First-principles data

Calculations on Ga₂AgLiTe₄ (space group I4̄2m, No. 121) with DFT-PBEsol (remark: without LO-TO splitting) yield a top zone-centre optical mode of 355 cm⁻¹. Calculations on BiNa₂Cs (space group Pmmn, No. 59) with DFT (r2SCAN) (remark: without LO-TO splitting) yield a top zone-centre optical mode of 183 cm⁻¹. Calculations on Cu₃BS₄ (space group I4̄2m, No. 121) with MACE-MPA-0 (machine-learned potential) (remark: without LO-TO splitting) yield a top zone-centre optical mode of 510 cm⁻¹. With hybrid DFT (HSE06), we obtain for ordered In₀.₅Al₀.₅Au (space group P4/mmm, No. 123) (remark: without LO-TO splitting) a top zone-centre optical mode of 177 cm⁻¹. Calculations on ZnAgAu₂ (space group P4/mmm, No. 123) (under 6 GPa pressure) with BLYP (remark: doubtful: the pseudopotential, basis or grid may have caused an error; without LO-TO splitting) yield a top zone-centre optical mode of 168 cm⁻¹. Calculations on WAlYO₆ (space group P312, No. 149) with PET-OMAD-S+D3(BJ) (machine-learned potential) (remark: without LO-TO splitting) yield a top zone-centre optical mode of 811 cm⁻¹. Calculations on Au₅Ta (space group C2/m, No. 12) (under biaxial strain of +3% in the (001) plane, other dimensions fixed) with CHGNet 0.3.0 (machine-learned potential) (remark: doubtful: it relaxed to a cell whose proportions differ from the given one's by over 8%; without LO-TO splitting) yield a top zone-centre optical mode of 130 cm⁻¹. Calculations on ScYAl2N4 (space group P2/m) with DFT-PBEsol (remark: without LO-TO splitting) yield a top zone-centre optical mode of 680 cm⁻¹. With DFT (r2SCAN), we obtain for ZnCaOSe (space group P6₃mc, No. 186) (remark: without LO-TO splitting) a top zone-centre optical mode of 606 cm⁻¹. Calculations on Hg2SSe (space group R3m) with DFT-PBEsol (remark: without LO-TO splitting) yield a top zone-centre optical mode of 244 cm⁻¹. With DFT (r2SCAN), we obtain for Zn₃BeS₃Se (space group R3m, No. 160) (remark: without LO-TO splitting) a top zone-centre optical mode of 482 cm⁻¹. Calculations on PtSn₂HfS₈ (space group C2/m, No. 12) with DFT-PBEsol (remark: without LO-TO splitting) yield a top zone-centre optical mode of 331 cm⁻¹.